DFT results

K2NiF4-type C2S, gold on the silicon site (Au_Si), 1 in 5; r2SCAN; substitution energy E_sub 11.3 eV
orthorhombic Ca2 Ge3 Mg1 Pt4 (space group C222), neutral platinum vacancy (V_Pt) (site 2 of 3), 30-atom cell, from the pure elements; PBEsol; E_form 1.3 eV
tetragonal In4 Sn1 Te5 (space group I4/mmm), (1 0 0) surface, 8.8 Å film; BEEF-vdW (remark: doubtful: it includes the strain energy of another functional's geometry); surface energy σ 0.2 J/m²
orthorhombic Ge8 Sc3 Y1 (space group C222); r2SCAN; mean bond length at the Sc site for 12-fold coordination 3.137 Å
orthorhombic C1 Ge3 Si3 Sn1 (space group Amm2), bismuth on the silicon site (Bi_Si) (4-fold site), 1 in 12; HSE06 (remark: doubtful: it includes the strain energy of another functional's geometry); substitution energy E_sub -0.4 eV
orthorhombic Mg1 Ni2 Pd2 Pt4 (space group Imm2); PBEsol; density 14.99 g/cc; average nearest-neighbour interatomic distance 2.648 Å; lattice constant a 3.782 Å; lattice parameter b 8.167 Å; unit-cell parameter c 8.139 Å; mean bond length at the Pd site for 12-fold coordination 2.701 Å
orthorhombic Ag1 Cu5 Sc4 (space group Amm2); r2SCAN; bulk modulus 102 GPa
cubic Ir3 V1 (space group Pm-3m), tungsten on the iridium site (W_Ir), 1 in 24; MACE-MPA-0 (machine-learned potential); substitution energy E_sub 0.6 eV